Calculated properties

- GdYCF2 (P3m1): HSE06 hybrid DFT computed band gap 1.90 eV